Computed values

Calculations on β-Al1.25In0.5Ga0.25O3/β-(AlxIn1−x)2O3 (x = 0.75), coherently strained to (001)-oriented β-Ga2O3 with a dielectric-dependent hybrid + spin-orbit coupling yield a conduction band offset ΔE_c (positive if lower in β-Al1.25In0.5Ga0.25O3) of 0.355 eV, a calculated energy gap of β-Al1.25In0.5Ga0.25O3 of 5.60 eV and a calculated energy gap of β-Al1.5In0.5O3 of 6.11 eV.
Calculations on K2PtS2 (011) with a BeS (110) overlayer with r²SCAN+rVV10 with HSE06 band edges yield a valence band offset ΔE_v (positive if lower in K2PtS2) of -2.75 eV and a conduction band offset ΔE_c (positive if lower in K2PtS2) of -1.08 eV.
Calculations on ScNiSb (100) with a SrTiO3 (100) overlayer with r²SCAN+rVV10 yield a W_sep of 1.65 J/m², a minimum distance across the interface d_min of 1.83 Å and a dipole-induced potential shift at the interface of 0.0242 eV.
With r²SCAN+rVV10, we obtain for SnO2 (100) with a V3Sn (100) overlayer a minimum distance across the interface d_min of 1.75 Å and a dipole-induced potential shift at the interface of -2.34 eV.
Calculations on MoSe2 (0001) with a RbHoSe2 (0001) overlayer with r²SCAN+rVV10 yield a W_sep of 0.230 J/m², a minimum distance across the interface d_min of 3.45 Å and a dipole-induced potential shift at the interface of -2.07 eV.
With HSE06 with r²SCAN's spin-orbit shift, we obtain for a bilayer with Cu2WS4 on top of HfNI a calculated energy gap of HfNI of 1.37 eV and a calculated energy gap of Cu2WS4 of 2.48 eV.
Calculations on YH2 (111) on a Cu2HgSiSe4 (110) substrate with r²SCAN+rVV10 with HSE06 band edges (remark: this method failed a lab check: a barrier's change between two metals on one substrate) yield a barrier height Φ_Bn of 0.264 eV and a barrier height Φ_Bp of 0.776 eV.
With r²SCAN+rVV10 with HSE06 band edges, we obtain for P-3m1 Ge2Sb2Te5(0001) on R-3m RbDyS2(0001) (remark: 4f levels left out) a valence band offset ΔE_v (positive if lower in RbDyS2) of -0.00610 eV and a conduction band offset ΔE_c (positive if lower in RbDyS2) of -2.81 eV.
With r²SCAN+rVV10, we obtain for Fm-3m KCl(100) on Fm-3m CsH(100) a W_sep of 0.343 J/m², a minimum distance across the interface d_min of 3.00 Å and a dipole-induced potential shift at the interface of 1.22 eV.
With r²SCAN+rVV10, we obtain for Pt2Si3 (10-10) with a NdCd (100) overlayer a W_sep of 3.08 J/m², a minimum distance across the interface d_min of 2.83 Å and a contact potential of -2.13 eV.
With r²SCAN+rVV10, we obtain for NiO (100) with a ZnTe (110) overlayer, fit 2 a W_sep of 0.386 J/m², a minimum distance across the interface d_min of 3.15 Å and a dipole-induced potential shift at the interface of -0.279 eV.
Calculations on CaSe (100) with a Sr2Ta2O7 (010) overlayer with r²SCAN+rVV10 yield a W_sep of 0.570 J/m², a minimum distance across the interface d_min of 2.42 Å and a dipole-induced potential shift at the interface of -0.128 eV.
With r²SCAN+rVV10 with HSE06 band edges, we obtain for BaZnOS (110) with an Y2SiO5 (10-1) overlayer a valence band offset ΔE_v (positive if lower in BaZnOS) of -1.57 eV and a conduction band offset ΔE_c (positive if lower in BaZnOS) of 1.62 eV.
With r²SCAN+rVV10, we obtain for a Re (0001) contact to monolayer TiS3 (remark: the sheet didn't stay whole) an unrelaxed work of adhesion of 3.95 J/m², a vertical separation d_z at the interface of 2.12 Å, a work function Φ of the contact of 5.01 eV and a ΔE_vac on adding the sheet of -0.140 eV.
With r²SCAN+rVV10, we obtain for P21/c Pt5Se4(001) on Pn-3m Ag2O(110) a minimum distance across the interface d_min of 2.16 Å and a dipole-induced potential shift at the interface of 1.00 eV.
With r²SCAN+rVV10, we obtain for RbN3 (100) with a Mo2C (101) overlayer (remark: this method failed a lab check: work of separation) a W_sep of 1.07 J/m².
Calculations on Zr6N5 (space group C2/m) with r2SCAN yield a mass density of 7.06 g/cm³, an energy above the convex hull of competing phases of 0 meV/atom, a cohesive energy of the solid of 7.08 eV atom⁻¹ and an electronic DOS g(E_F) of 0.38 per eV per atom.
Calculations on CoSi2 (111) with a LaMg (111) overlayer with r²SCAN+rVV10 yield a W_sep of 3.09 J/m², a minimum distance across the interface d_min of 2.59 Å and a contact potential of -2.71 eV.
With r²SCAN+rVV10 with HSE06 band edges, we obtain for Si (100) with a ZnF2 (100) overlayer, fit 3 a valence band offset ΔE_v (positive if lower in Si) of -5.16 eV and a conduction band offset ΔE_c (positive if lower in Si) of -0.118 eV.
With DD-r²SCANH with spin-orbit coupling, we obtain for Ag2InGaSe4 (space group I-4) a DD-r2SCANH minimum direct gap minus fundamental gap of 0.00 eV.
With r²SCAN+rVV10, we obtain for GaP (111)B with a Sc5Ge3 (0001) overlayer (remark: this method failed a lab check: work of separation) a W_sep of 2.63 J/m².
Calculations on P63/mmc Ti(0001) on Cmcm DyCl3(010), fit 2 with r²SCAN+rVV10 yield a minimum distance across the interface d_min of 2.48 Å and a dipole-induced potential shift at the interface of 1.02 eV.
With r²SCAN+rVV10, we obtain for SiC2N4 (111) with a Mg (0001) overlayer a minimum distance across the interface d_min of 2.14 Å.
Calculations on CuGaS2 (101) with a ZnCN2 (110) overlayer with r²SCAN+rVV10 yield a W_sep of 1.18 J/m², a minimum distance across the interface d_min of 1.99 Å and a dipole-induced potential shift at the interface of -0.485 eV.